First-principles data

| Crystal | System | Method | Remark | Result |
|---|---|---|---|---|
| a-Si$_{3}$N$_{4}$ with an areal density of 4.3 per nm² for NH$_{2}$ and 4.3 per nm² for NH | reaction N-H* + HfCl4 → N-HfCl3* + HCl at a full inhibitor layer of (3-aminopropyl)triethoxysilane (bound by APTES → SiC9H22NO3* + H*; 1.7 per nm²), cell footprint 1.16 nm² | r2SCAN+rVV10 | one patch of a glass that a learned potential made; the reference layer relaxed to a lower form; the slab has a lower form | reacting Hf-N distance at the transition state 2.06 Å; shorter of the two reacting N-H distances at the TS 2.56 Å; longer reacting N-H distance at the transition state 5.03 Å; reacting Hf-Cl distance at the transition state 3.95 Å; reacting H-Cl distance at the transition state 1.29 Å |
| methylated amorphous SiO$_{2}$ as a model for SiOCH, with 2.8 Si–CH$_{3}$ nm⁻² and 1.4 OH nm⁻² | reaction PhPO3H2 → C6H6O3P* + H* (by O-H scission, opening one of the surface's Si-O bonds; PhPO3H2 = phenylphosphonic acid), 1.45 nm² supercell, gas pressure 10 Pa | transition-state theory on rev-vdW-DF2//r2SCAN+rVV10 | this method missed its lab check on sticking probabilities; a lower path may exist; one patch of a glass that a learned potential made; the product can fall back, so it assumes a further step that takes 1 s; the slab may have a lower form; with estimated vibrations | log10 of the site-normalised net rate (s⁻¹) at 150 °C, parallel reactions not considered -10.1; log10 of the site-normalised net rate (s⁻¹) at 250 °C, parallel reactions not considered -11.1; log10 of the site-normalised net rate (s⁻¹) at 350 °C, parallel reactions not considered -11.9; log10 of the site-normalised net rate (s⁻¹) at 450 °C, parallel reactions not considered -12.4 |
| bare W(110) surface | reaction C9H13O3Si* + H2O → SiPh(OMe)3 + OH* at a full inhibitor layer of trimethoxy(phenyl)silane (bound by SiPh(OMe)3 → SiC9H13O3* + ½ H2; 1.3 per nm²), cell footprint 1.48 nm² | rev-vdW-DF2//r2SCAN+rVV10 | r2SCAN+rVV10 missed its lab check on layers' densities and losses; a higher saddle may lie on the way; crowded by its periodic images; some of the layer's molecules broke further as it was packed | transition-state energy relative to the separated reactants 0.05 eV |
| hydrogen-terminated silicon (110) surface with one H atom on each topmost Si | reaction Mo(CO)6 → Mo(CO)5* + CO, cell footprint 1.25 nm² | r2SCAN+rVV10 | this method missed its lab check on barriers | E$_{a}$ from the adsorbed state 1.51 eV; transition-state energy relative to the separated reactants 1.18 eV |
| bare Ru(10$\bar{1}$0) surface | MoF6 adsorbed, cell footprint 0.92 nm² | optB88-vdW//r2SCAN+rVV10 | not checked against measurements; its electronic state is in doubt; r2SCAN+rVV10's magnetism here may be an artefact | E$_{ads}$ of the molecule (negative = bound) -2.82 eV |
| bare NiAl(110) | tetrakis(ethylmethylamido)hafnium adsorbed, 0.92 nm² cell | r2SCAN+rVV10 | not checked against measurements; crowded by its periodic images | E$_{ads}$ of the molecule (negative = bound) -2.20 eV |
| bare Cu(111) surface | reaction Ru(EtCp)2 → C14H17Ru* + H* (by C-H scission; Ru(EtCp)2 = bis(ethylcyclopentadienyl)ruthenium) at a full inhibitor layer of butylsilane (bound by SiH3(nBu) → SiC4H11* + ½ H2; 6.1 per nm²), less one molecule per cell,, 1.48 nm² supercell, gas pressure 10 Pa | transition-state theory on r2SCAN+rVV10 | not checked against measurements; a product has no bond to the surface, and might desorb; an unconfirmed saddle; assumes that the H is carried off; with estimated vibrations | log10 of the site-normalised net rate (s⁻¹) at 150 °C, parallel reactions not considered -22.1; log10 of the site-normalised net rate (s⁻¹) at 250 °C, parallel reactions not considered -18.0; log10 of the site-normalised net rate (s⁻¹) at 350 °C, parallel reactions not considered -15.2 |
| bare Mo(110) versus β-Si3N4(0001) with 6.0 Cl and 6.0 NH per nm² | initial uptake of MoCl5 with no inhibitor, partial pressure of the precursor: 10 Pa | transition-state theory on r2SCAN+rVV10 (no better than guessing on published processes) | this method missed its lab check on sticking probabilities; first steps on ideal surfaces, not a film's selectivity; this approach missed its lab check on selectivity; uptake on Mo(110) may be too high | log10(r(Mo(110))/r(chlorinated Si$_{3}$N$_{4}$)) at 250 °C 19.8; log10(r(Mo(110))/r(chlorinated Si$_{3}$N$_{4}$)) at 400 °C 16.4; log10(r(Mo(110))/r(chlorinated Si$_{3}$N$_{4}$)) at 550 °C 15.1 |
| product state of Ru(chd)(CO)$_{3}$ → Ru(chd)(CO)$_{2}$* + CO on amorphous HfO$_{2}$ with 6.7 OH per nm² | reaction Ru(chd)(CO)2* + H2 → RuH(CO)2(chd·H)* (and then RuC8H10O2 leaves to the gas), cell footprint 1.19 nm² | r2SCAN+rVV10 | not checked against measurements; a higher saddle may lie on the way; a lower path may exist; one patch of a glass that a learned potential made | E$_{a}$ from the adsorbed state 0.83 eV; transition-state energy relative to the separated reactants 0.73 eV |
| bare TiN(100) slab | reaction Ru(tmm)(CO)3 → Ru(tmm)(CO)2* + CO* (Ru(tmm)(CO)3 = tricarbonyl(trimethylenemethane)ruthenium) at a full inhibitor layer of octylphosphonic acid (bound by OctPO3H2 → PC8H18O3* + ½ H2; 5.0 per nm²), less one molecule per cell,, 1.78 nm² supercell, gas pressure 10 Pa | transition-state theory on rev-vdW-DF2//r2SCAN+rVV10 | not checked against measurements; from a constrained structure, not a true saddle; with estimated vibrations | log10 of the reaction probability per surface collision at 250 °C -38.2 |
| hydroxylated hexagonal La$_{2}$O$_{3}$(0001) (10.0 OH/nm²) | reaction O-H* + Ru(EtCp)2 → O-Ru(EtCp)* + EtCpH (Ru(EtCp)2 = bis(ethylcyclopentadienyl)ruthenium) at a full inhibitor layer of butanethiol (bound by BuSH + OH* → C4H9S* + H2O; 5.8 per nm²), cell footprint 1.20 nm² | optB88-vdW//r2SCAN+rVV10 | not checked against measurements; crowded by its periodic images; from a constrained structure, not a true saddle; the slab has a lower form; the surface has many forms, and lower ones may exist | E$_{a}$ from the adsorbed state 12.74 eV |
| a-Al$_{2}$O$_{3}$ slab with 7.2 surface OH per nm² | WOCl4 adsorbed on a full inhibitor layer of (dimethylamino)trimethylsilane (bound by SiMe3(NMe2) + H* → SiC3H9* + C2H7N; 2.7 per nm²), cell footprint 1.11 nm² | transition-state theory on rev-vdW-DF2//r2SCAN+rVV10 | not checked against measurements; one patch of a glass that a learned potential made; the slab has a lower form; with estimated vibrations | log10 of the molecular desorption rate constant in s⁻¹ at 250 °C 12.6 |
| amorphous WO3 with 4.1 OH per nm² (a model of tungsten's native oxide), carrying the product of O-H* + Ru(C6H6)(chd) → O-Ru(C6H6)(chd·H)* | reaction Ru(C6H6)(chd·H)* + H2 → RuH(C6H6)* + chd·H2, cell footprint 1.46 nm² | rev-vdW-DF2//r2SCAN+rVV10 | not checked against measurements; a lower path may exist; one patch of a glass that a learned potential made | E$_{a}$ from the adsorbed state 0.56 eV; transition-state energy relative to the separated reactants 0.47 eV |
| amorphous MoO$_{3}$ with an OH density of 4.1 nm⁻², as a model of native Mo oxide | MoCl5 adsorbed on a full inhibitor layer of acetic acid (bound by AcOH + OH* → C2H3O2* + H2O; 4.1 per nm²), less one molecule per cell,, 1.46 nm² supercell, gas pressure 10 Pa | transition-state theory on rev-vdW-DF2//r2SCAN+rVV10 | not checked against measurements; a structure isn't fully relaxed; one patch of a glass that a learned potential made; the reference layer relaxed to a lower form; with estimated vibrations | lg θ$_{eq}$ for molecular adsorption at 400 °C, with no reactions considered -7.7 |
| hydroxylated (0001) surface of wurtzite ZnO with 5.6 bridging OH groups per nm² | reaction [C6H5N]H* + Hf(NMe2)4 → [C6H5N]Hf(NMe2)3* + HNMe2 (Hf(NMe2)4 = tetrakis(dimethylamido)hafnium) at a full inhibitor layer of aniline (bound by aniline + OH* → C6H6N* + H2O; 4.9 per nm²), cell footprint 1.44 nm² | r2SCAN+rVV10 | not checked against measurements; from a constrained structure, not a true saddle; the polar slab has an unscreened field | transition-state energy relative to the separated reactants 6.75 eV; E$_{a}$ from the adsorbed state 7.44 eV |
| bare cubic TaN(100), distorted | reaction Ru(EtCp)(dmpd) → C14H19Ru* + H* (by C-H scission, with the H going to the surface's N; Ru(EtCp)(dmpd) = (2,4-dimethylpentadienyl)(ethylcyclopentadienyl)ruthenium), 1.54 nm² cell | optB88-vdW//r2SCAN+rVV10 | r2SCAN+rVV10 missed its lab check on barriers; a higher saddle may lie on the way; a structure isn't fully relaxed; its electronic state is in doubt; the ideal slab's distortion is peculiar to this cell | transition-state energy relative to the separated reactants -1.36 eV |